NbOsBi (space group F-43m, No. 216) by PBEsol → longitudinal sound speed in the polycrystalline material 4.395 km/s, transverse elastic wave velocity in the polycrystal 2.064 km/s, Debye characteristic temperature from elastic data 252.1 K